Calculated properties

When the (11-2) facet of Fe3Ga2 (C2/m) (slab: large) is calculated with RPBE, the adsorption energy of O by RPBE is -0.01 eV. When the (100) surface of MnCoNiGe (P4/nmm) is calculated with RPBE, the adsorption energy of O by RPBE is -0.14 eV, the adsorption energy of C by RPBE is 1.85 eV and the adsorption energy of C less that of O by RPBE is 1.99 eV. We ran RPBE on the (001) facet of TiPd4Zn3 (P21/m) (slab: large) and found that its adsorption energy of O by RPBE is 0.98 eV, its adsorption energy of CO by RPBE is -0.64 eV and its adsorption energy of O less that of CO by RPBE is 1.62 eV. When the (132) facet of Co4Ge (I4/m) is calculated with RPBE (remark: relaxed again to a c axis 23% longer than its try's), the adsorption energy of O by RPBE is -0.06 eV, the adsorption energy of N by RPBE is -0.26 eV and the adsorption energy of N less that of O by RPBE is -0.20 eV. When the (001) facet of MnAuHg (P4/nmm) (slab: large) is calculated with RPBE, the adsorption energy of O by RPBE is 1.10 eV. When the (001) facet of Ta5Ag (C2/m) (slab: large) is calculated with RPBE, the adsorption energy of O by RPBE is 1.98 eV. We ran RPBE on the (001) surface of Pd5PbBi (Cm) (remark: relaxed again to a volume 12% larger than its try's) and found that its adsorption energy of O by RPBE is 2.08 eV, its adsorption energy of OH by RPBE is 0.70 eV and its adsorption energy of O less that of OH by RPBE is 1.38 eV. When the (0001) surface of PdPtCu (P3m1) (slab: large) is calculated with RPBE, the adsorption energy of O by RPBE is 1.75 eV, the adsorption energy of OH by RPBE is 1.14 eV and the adsorption energy of O less that of OH by RPBE is 0.61 eV. We ran RPBE on the (120) facet of Rh4SnBi (Pmn21) and found that its adsorption energy of O by RPBE is 0.98 eV, its adsorption energy of CO by RPBE is -1.75 eV and its adsorption energy of O less that of CO by RPBE is 2.74 eV. We ran RPBE on Ca2Ag17 (R-3m) (remark: −0.94 eV and +0.13 eV on other faces) and found that its adsorption energy of O by RPBE is 0.48 eV. We ran RPBE on the (001) facet of MgV10Cu7 (Amm2) and found that its adsorption energy of O by RPBE is -0.29 eV, its adsorption energy of CO by RPBE is -0.80 eV and its adsorption energy of O less that of CO by RPBE is 0.51 eV. When the (001) facet of CsPb3O6 (Cmcm) (slab: large) is calculated with RPBE (remark: relaxed again to a volume 9% larger than its try's), the adsorption energy of O by RPBE is 2.79 eV. We ran RPBE on the (100) facet of cubic antiperovskite Ni3GaN and found that its adsorption energy of O by RPBE is 0.25 eV, its adsorption energy of CO by RPBE is -1.31 eV and its adsorption energy of O less that of CO by RPBE is 1.56 eV. We ran RPBE on the (100) facet of NaLiRh5Au5In20 (Cm) and found that its adsorption energy of O by RPBE is 0.25 eV, its adsorption energy of CO by RPBE is -1.33 eV and its adsorption energy of O less that of CO by RPBE is 1.57 eV. When the (301) facet of Co8Ge (I4/mmm) is calculated with RPBE, the adsorption energy of O by RPBE is 0.03 eV. We ran RPBE on the (001) surface of Y2CdGa3Ge (P21/m) and found that its adsorption energy of O by RPBE is -0.75 eV. We ran RPBE on the (0001) facet of TbTc2 (P63/mmc) and found that its adsorption energy of O by RPBE is -1.65 eV, its adsorption energy of N by RPBE is -1.10 eV and its adsorption energy of N less that of O by RPBE is 0.55 eV. When the (010) facet of NaNi17CuIn36Sn5 (P1) is calculated with RPBE, the adsorption energy of O by RPBE is 0.35 eV, the adsorption energy of CO by RPBE is -1.40 eV and the adsorption energy of O less that of CO by RPBE is 1.75 eV. We ran RPBE on the (20-21) facet of CoNi3 (P-3m1) (slab: large) and found that its adsorption energy of O by RPBE is 0.13 eV. When the (010) surface of Nb3Ir2B4 (Immm) is calculated with RPBE, the adsorption energy of O by RPBE is 0.30 eV, the adsorption energy of CO by RPBE is -1.94 eV and the adsorption energy of O less that of CO by RPBE is 2.23 eV. When the (301) surface of TiPt8 (I4/mmm) is calculated with RPBE, the adsorption energy of O by RPBE is 0.41 eV, the adsorption energy of CO by RPBE is -1.43 eV and the adsorption energy of O less that of CO by RPBE is 1.84 eV. We ran RPBE on the (001) facet of FeCo4Ge (Cmme) (slab: large) and found that its adsorption energy of O by RPBE is 0.77 eV. We ran RPBE on the (10-1) surface of PdIrO4 (P2/m) and found that its adsorption energy of O by RPBE is 2.68 eV, its adsorption energy of Cl by RPBE is 0.55 eV and its adsorption energy of O less that of Cl by RPBE is 2.13 eV. We ran RPBE on the (001) surface of TaAgAl (P2/m) (slab: large) and found that its adsorption energy of O by RPBE is 1.85 eV. When the (111) facet of Na2HgIn (F-43m) is calculated with RPBE (remark: relaxed again to a volume 18% larger than its try's), the adsorption energy of O by RPBE is 0.38 eV, the adsorption energy of CO by RPBE is -0.16 eV and the adsorption energy of O less that of CO by RPBE is 0.54 eV. When the (100) facet of Cu3P (copper(I) phosphide) (I-43d) is calculated with RPBE, the adsorption energy of O by RPBE is 0.91 eV. When the (0001) facet of MnRh2ZnSb (P3m1) is calculated with RPBE, the adsorption energy of O by RPBE is 0.37 eV, the adsorption energy of CO by RPBE is -1.52 eV and the adsorption energy of O less that of CO by RPBE is 1.89 eV. We ran RPBE on the (0001) facet of YCdGaGe (P-3m1) and found that its adsorption energy of O by RPBE is 0.96 eV. When the (0001) facet of Pt2Ag3F (P-3m1) is calculated with RPBE, the adsorption energy of O by RPBE is 4.40 eV, the adsorption energy of OOH by RPBE is 4.55 eV and the adsorption energy of O less that of OOH by RPBE is -0.15 eV. We ran RPBE on the (0001) surface of Cu3AsTe3Se (R3m) and found that its adsorption energy of O by RPBE is 1.51 eV. When the (001) facet of TaPd10Cu4 (C2/m) (slab: large) is calculated with RPBE, the adsorption energy of O by RPBE is 1.69 eV, the adsorption energy of OH by RPBE is 1.00 eV and the adsorption energy of O less that of OH by RPBE is 0.69 eV. We ran RPBE on the (010) facet of NaIrO3 (Cmcm) (slab: large) (remark: relaxed again to a volume 9% larger than its try's) and found that its adsorption energy of O by RPBE is 2.93 eV.